1. uncovered (111) face of rhodium, N atom (bonded to 3 Rh of the surface) of adsorbed atomic N, areal coverage of 1.01 per square nanometer: r2SCAN+rVV10 r(N_ads–Rh_surf) 1.88 Å, vertical distance above the highest heavy atom of the adsorbate-free surface 1.0 Å
2. reaction Mo(CH2CHCH2)Cp(CO)2(g) + 8 HCOOH(g) → Mo(s) + 18 CO(g) + 13 H2(g): ωB97M-V with measured sublimation enthalpies (remark: this method missed its lab check) reaction enthalpy ΔH at T = 298 K 12.60 eV
3. bare W(110), reaction [CH2O]* + Ru(EtCp)2 → EtCp* + [CH2O]Ru(EtCp)* (Ru(EtCp)2 = bis(ethylcyclopentadienyl)ruthenium) at a full inhibitor layer of trimethoxy(propyl)silane (bound by Si(nPr)(OMe)3 → SiC5H13O2* + CH2O* + ½ H2; 2.0 per nm²), 1.48 nm² cell, gas at 10 Pa: transition-state theory on optB88-vdW//r2SCAN+rVV10 (remark: not checked against measurements; from a constrained structure, not a true saddle; with estimated vibrations) log k (base 10, k in s⁻¹) for the surface reaction from the adsorbed state at 250 °C -40.8
4. aqueous cleavage of the Sb-O bond of Sb(OH)2-OSb(OH)2 (a cluster model of the native oxide of a III-V compound of Sb) by acid hydrolysis with H3O⁺, explicit solvation by 3 further H2O, 1 mol dm⁻³ etchant, by an associative mechanism: ωB97M-V/SMD//B3LYP-D4 (remark: this method missed its lab check; no saddle was found, so a constrained structure stands in for it; probably too high, as the hydronium must stay beside the bond) electronic energy of the fourth saddle point (Sb–O dissociation step) relative to the separated-reactant asymptote -43.2 kJ/mol
5. amorphous SiO2 with a surface OH concentration of 4.1 × 10¹⁴ cm⁻², etch step (*O)3Si(OH) + HF(g) + MeOH(g) → (*O)3SiF + CH3OH(g) + H2O(g) (HF replacing OH, with MeOH as the proton's relay), initial Si site coordination: 4 O at 1.59/1.61/1.64/1.65 Å, A_cell = 1.45 nm²: ωB97M-V//r2SCAN+rVV10 (remark: r2SCAN+rVV10 missed its lab check on barriers; one patch of a glass that a learned potential made; one site of one small amorphous model; the surface is metastable, as it has a lower form) reaction barrier with respect to the adsorbed reactant 0.91 eV, transition-state energy vs. reactants at infinite separation -0.42 eV, energy barrier of the back reaction from the adsorbed products 0.50 eV
6. H-covered diamond(111), neutral Sn atom on C's site, simulation box cross-sectional area: 0.88 nm2: HSE06-D3(BJ)//r2SCAN+rVV10 (remark: includes a rearrangement of the surface; its k-points omit Γ, so the gap may be too wide) computed gap of the thin slab with its surface states (with Sn in the eighth atomic layer) 2.89 eV, highest occupied level of the slab (with Sn in the eighth atomic layer, relative to vacuum) -3.59 eV, lowest unoccupied level of the slab (with Sn in the eighth atomic layer, relative to vacuum) -0.69 eV
7. hydroxyl-covered (111) facet of bixbyite-structured Y2O3 carrying 3.1 bridged OH groups per square nanometer, after taking up 4.1 HF per square nanometer, periodic surface cell, 1.94 nm² in area: r2SCAN+rVV10 E_HOMO of the slab's top half (vs. vacuum level) -5.55 eV, E_LUMO − E_vac for the upper half of the slab -1.17 eV
8. clean (111) facet of Cu, inhibitor layer of (dimethylamino)trimethylsilane (bound by SiMe3(NMe2) → SiC5H14N* + ½ H2), A = 1.48 nm², θ = 0.7 molecules nm⁻²: r2SCAN+rVV10 (remark: this layer may not form) fraction of the surface shadowed by the molecules' van der Waals spheres 0.28, maximum opening diameter 7.3 Å, mean thickness of the molecular layer, from the surface to each molecule's top atom 5.9 Å
9. aqueous conversion of [RuF4(OH)(H2O)]²⁻ (octahedral, doublet) to [RuF4(OH)]²⁻ (square pyramidal, quartet), reaction balanced with liquid water: PBE0-D3(BJ)/SMD//B3LYP-D4 with no outer waters (remark: not checked against measurements) ΔG° at 25 °C 30.8 kJ/mol
10. hexagonal Si2 V1 in P6222, vanadium vacancy (Vac_V): PBEsol + dilute-defect thermodynamics with r2SCAN vibrations (remark: the same calculation in r2SCAN missed its lab check on diffusion in compounds) log₁₀ of the thermal-equilibrium defect concentration per lattice site at 400 °C at exact stoichiometry -14.7, log10 of the equilibrium defect site fraction (per lattice site) at 400 °C, 0.2 at.% Si excess -2.6, log10 of the equilibrium defect site fraction (per lattice site) at 400 °C, 0.2 at.% V excess -22.8
11. Si3H8* dissociation to SiH3SiH2SiH2* and H* on the Ni/Si-terminated NiSi(111) surface with 2.6 preadsorbed Si atoms per nm², slab area 1.16 × 10⁻¹⁴ cm² per cell: r2SCAN+rVV10//rev-vdW-DF2 (remark: the same calculation in rev-vdW-DF2 missed its lab check on clean surfaces' barriers) activation energy from the adsorbed reactant 0.41 eV, Ea,rev (from separately adsorbed products) 1.38 eV, transition-state energy referenced to the vapour-phase reactant -0.08 eV
12. six-coordinate site of α-AlF3(01-12), ligand transfer F* + HCl → Cl* + HF, which hands Cl to a top Al atom (originally bonded to 6 F), periodic surface cell, 1.92 nm² in area: ωB97M-V//r2SCAN+rVV10 (remark: not checked against measurements) ΔE_ads before reaction (negative if bound) -0.96 eV, overall reaction energy, separated reactants to separated products 0.31 eV, final-state energy before desorption, relative to the separated reactants -1.01 eV, desorption energy of the gaseous reaction product 1.32 eV
13. *H2O + *I → *HI + *OH on the mixed Al/Rh-terminated RhAl(110) surface: RPBE//rev-vdW-DF2 (remark: not checked against measurements) reaction energy for separately adsorbed reactants and products 1.35 eV
14. the gas-phase dissociation SO(OH)⁺ → SO⁺ + OH: ωB97M-V//ωB97X-D3(BJ) (remark: not checked against measurements) D(0 K) 4.47 eV
15. rutile MgF2 in P42/mnm, Si on Mg's site: DD-RSH-CAM (remark: the host's gap may be too wide) (2+/0) level relative to the valence band maximum 10.46 eV, (2+/0) level's depth below the conduction band minimum 3.75 eV
16. polar Pca2₁ phase of HfO2 with 3.12 cat.% C, 0 GPa, one Hf31CO64 quasirandom supercell, spatially uniform +P to −P switching, cross-plane oxygen motion through Pbcm: HSE06 on r2SCAN+rVV10 geometries (remark: not checked against measurements) energy barrier to polarisation reversal, ΔEb 256.2 meV per formula unit